Crystal; Symmetry; Method; Magnetic moment [Bohr magnetons per atom]
Ca16ScAl23O52; I-4, no. 82; r2SCAN; 0.00